monoclinic La3Au8In3 (space group C2/m), neutral In_La defect (18-fold site), 28-atom cell
functional: DFT (PBEsol)
near-Fermi-level density of states (DOS, window half-width ≈ 0.4 eV): 0.480 states/eV per atom

orthorhombic Ga3N2P (space group Cmc21)
functional: hybrid DFT (HSE06)
a: 10.23 angstrom
b-axis length: 5.872 angstrom
unit-cell edge length c: 5.535 angstrom
theoretical density: 5.356 g/cm3
mean nearest-neighbor separation: 2.031 angstrom
minimum atomic pair distance r_min: 1.970 angstrom

cubic LaYRuCu (space group F-43m), (110)-oriented surface, 4.9 Å film
functional: DFT (PBEsol)
near-Fermi-level density of states (DOS, window half-width ≈ 0.2 eV): 0.709 states/eV per atom

Ca2PdAu (space group Fm-3m), (110) surface, 7.5 Å film
functional: hybrid DFT (HSE06)
remark: doubtful: it includes the strain energy of another functional's geometry
surface energy γ: 0.67 J/m2

LaNiN (space group P42/mmc)
functional: MACE-MPA-0 (machine-learned potential)
Voigt–Reuss–Hill shear modulus: 37.98 GPa
E_VRH: 102.2 GPa
elastic constant C11: 219.2 GPa
elastic constant C12: 74.80 GPa
elastic constant C13: 60.94 GPa
elastic constant C33: 171.2 GPa

cubic NiGaSn (space group F-43m), Si_Ga defect, 1 in 8
functional: DFT (PBEsol)
near-Fermi-level density of states (DOS, window half-width ≈ 0.4 eV): 0.354 states/eV per atom

tetragonal TaCoCuAl (space group P4mm), Fe_Co defect, 1 in 8
functional: DFT (PBEsol)
near-Fermi-level density of states (DOS, window half-width ≈ 0.4 eV): 0.652 states/eV per atom

MnNiCu2 (space group I-4m2), (100) surface, 3.6 Å film
functional: DFT (PBEsol)
near-Fermi-level density of states (DOS, window half-width ≈ 0.2 eV): 0.636 states/eV per atom
maximum spin magnetic moment on a single atom: 3.852 μ_B

orthorhombic ScTeI (space group Pmmn), sheet, 3 layers
functional: r²SCAN+rVV10
computed electronic band gap: 1.04 eV

rhombohedral Ti3N (space group R-3c), Sn_Ti defect, 1 in 24
functional: DFT (r2SCAN)
substitution energy E_sub: 1.67 eV

monoclinic wolframite-type copper(II) tungstate, (001)-oriented surface, 7.5 Å film
functional: DFT (PBEsol)
remark: not the ground state
near-Fermi-level density of states (DOS, window half-width ≈ 0.2 eV): 0.189 states/eV per atom
spin polarization P close to the Fermi level: 1.16 %
maximum spin magnetic moment on a single atom: 0.557 μ_B

YRh2GaSi (space group P4/nmm), (100) surface, 8.1 Å film
functional: DFT (r2SCAN)
E_vac − E_F: 4.06 eV

cubic NbCo4Ni (space group F-43m)
functional: mBEEF
near-Fermi-level density of states (DOS, window half-width ≈ 0.4 eV): 1.035 states/eV per atom
spin polarization P close to the Fermi level: -57.49 %
maximum spin magnetic moment on a single atom: 1.639 μ_B

tetragonal lanthanum orthovanadate, Cd_V defect, 1 in 6
functional: hybrid DFT (HSE06)
remark: doubtful
computed highest occupied to lowest unoccupied eigenvalue gap: 0.000 eV
cell spin magnetic moment: 1 μ_B
maximum spin magnetic moment on a single atom: 0.168 μ_B

tetragonal Mg3Sc2Au2Zn (space group P-4m2), neutral Zn_Au defect (14-fold site), 32-atom cell
functional: DFT (PBEsol)
near-Fermi-level density of states (DOS, window half-width ≈ 0.4 eV): 0.469 states/eV per atom

rhombohedral MgZn4O5 (space group R3m), N_O defect (site 4 of 5), 6.67% N
functional: MS2
remark: doubtful
cell spin magnetic moment: 1 μ_B
maximum spin magnetic moment on a single atom: 0.457 μ_B

monoclinic Pd4AuSn (space group C2/m), (010)-oriented surface, 7.9 Å film
functional: DFT (r2SCAN)
E_vac − E_F: 4.73 eV

trigonal Sn5Te7 (space group P-3m1), P_Te defect (site 1 of 4), 1 in 21
functional: DFT (r2SCAN)
remark: doubtful: it includes the strain energy of another functional's geometry
substitution energy E_sub: 0.84 eV

Na2TiO3, (001) film, about 8 Å thick, with Li for the outermost Na
functional: DFT (PBEsol)
valence band maximum below the vacuum level: 6.23 eV

orthorhombic Cd4HgS4Se (space group Imm2), (010)-oriented surface, 6.3 Å film
functional: DFT (r2SCAN)
surface energy γ: 0.43 J/m2

Mo2Zn (space group P-3m1)
functional: DFT (PBEsol)
min. optical phonon freq. at Γ (imag. as negative): 119.5 1/cm

ZnCu2Al2Te6 (space group P1)
functional: GAM
remark: doubtful: it includes the strain energy of another functional's geometry
excess enthalpy over a mechanical mixture of R3 Zn3Al2Te6 and R3 Cu3Al2Te6: 11.8 meV/atom

orthorhombic Cs2TiSb2 (space group Ibam), neutral Cs_i defect, 30-atom cell, from the pure elements
functional: SevenNet-l3i5 (machine-learned potential)
remark: doubtful
defect formation energy: -0.61 eV

rock-salt GaN (space group Fm-3m), Cl substituting for N, 1 in 27
functional: DFT (PBEsol)
computed widest band gap in the vicinity of the Fermi level: 0.220 eV
computed highest occupied to lowest unoccupied eigenvalue gap: 0.000 eV
experiment: undoped GaN (2H, P63mc): band gap 3.39 eV (300 K)

monoclinic Sc6Sb2As3Te (space group C2/m)
functional: hybrid DFT (HSE06)
near-Fermi-level density of states (DOS, window half-width ≈ 0.4 eV): 0.219 states/eV per atom

hexagonal AuAg (space group P-6m2)
functional: DFT (PBEsol)
formation energy from the elements: -0.04 eV/atom
experiment: Ag0.5Au0.5 (alloy, Fm-3m): formation enthalpy -0.95 kcal/mol (solid solution)

Ni2B (space group I4/mcm), Te substituting for B, 1 in 8
functional: MS-B86bl
near-Fermi-level density of states (DOS, window half-width ≈ 0.4 eV): 0.598 states/eV per atom

orthorhombic ScPdSi (space group Pnma), (001)-oriented surface, 7.5 Å film
functional: DFT (r2SCAN)
surface energy γ: 1.89 J/m2

tetragonal SrRh2Sn2 (space group I4/mmm), (100)-oriented surface, 8.8 Å film
functional: OFR2
E_vac − E_F: 3.81 eV

monoclinic PdV2Te6 (space group C2/m), sheet, 1 layer
functional: HSE06+D3(BJ)
magnetization M: 0.37 μB/atom

tetragonal Y3Pd2Ga (space group P4/mmm)
functional: SevenNet-l3i5 (machine-learned potential)
volume: 22.3 Å^3/atom

BiSb2GaSe6, neutral Se_Sb defect (6-fold site) in a sheet, 20-atom cell, from the pure elements
functional: DFT (PBEsol)
defect formation energy: 1.15 eV